First-principles data

## the reaction AlHCl* → AlCl* + H* on Al/Sc-terminated Al3Sc(111)
rev-vdW-DF2 results
remark: this method puts whole depositions too far uphill
reaction energy with each species adsorbed separately: -0.11 eV